Crystal & Symmetry & System & Method & Remark & Result & experiment \\
\hline
AsGa2Al5N8 & P-42m & - & vdW-DF & doubtful: the gap is so narrow that the bands may be inverted & hole effective mass (harmonic mean over directions) 1.175 m₀ & - \\
Zn3S2Te & P3m1 & - & LDA & doubtful: the gap is so narrow that the bands may be inverted & hole effective mass (harmonic mean over directions) 0.210 m₀ & - \\
MgZnO2 & P-3m1 & +2.4% uniaxial strain along [11-20] & WC & - & hole effective mass (harmonic mean over directions) 1.227 m₀ & - \\
SnC & P63mc & +3% uniaxial strain along [1-100] & PBEsol & - & hole effective mass (harmonic mean over directions) 0.187 m₀; strain energy 9.945 meV/atom; uniaxial stress σ (positive in tension) 6.909 GPa & - \\
Pb2ZrTiO6 & Amm2 & -2.25% biaxial strain in the (001) plane, other dimensions held & PBE+U & doubtful & hole effective mass (harmonic mean over directions) 0.542 m₀ & - \\
InGa3O6 & Cm & - & LDA & doubtful & hole effective mass (harmonic mean over directions) 0.813 m₀ & - \\
BaCaTi2O6 & P4mm & +3% biaxial strain in the (001) plane & PBE & doubtful & hole effective mass (harmonic mean over directions) 1.495 m₀; strain energy 9.646 meV/atom & - \\
Hf3ZrS8 & C2/m & - & rev-vdW-DF2 & - & hole effective mass (harmonic mean over directions) 0.648 m₀ & - \\
TiSiO4 & P21 & - & PBEsol & doubtful & hole effective mass (harmonic mean over directions) 1.787 m₀ & - \\
MgCdCu4Si2Se8 & Pm & -2% biaxial strain in the (001) plane & PBE & - & hole effective mass (harmonic mean over directions) 0.384 m₀ & - \\
Sn3S4Se2 & P-3m1 & - & LDA & - & hole effective mass (harmonic mean over directions) 0.670 m₀ & - \\
ZrSiO4 & Cm & - & PBEsol & doubtful & hole effective mass (harmonic mean over directions) 2.111 m₀ & - \\
ZnCdCu2F8 & Cccm & - & PBE & doubtful & hole effective mass (harmonic mean over directions) 1.979 m₀ & - \\
4H-SiC & - & +2% biaxial strain in the (11-20) plane & PBEsol & - & hole effective mass (harmonic mean over directions) 0.653 m₀; strain energy 13.73 meV/atom; average in-plane normal stress (+ tensile, − compressive) 10.40 GPa & unstrained SiC (4H, P63mc): hole mass = 1 m_e (density-of-states) \\
Ba2ZrTiO6 & P4/mmm & +3% biaxial strain in the (001) plane, other dimensions held & PBE & doubtful & hole effective mass (harmonic mean over directions) 1.249 m₀ & - \\
alpha-BaSnP2O8 & - & -4.5% uniaxial strain along [010] & PBE+D3 & doubtful & hole effective mass (harmonic mean over directions) 1.942 m₀ & - \\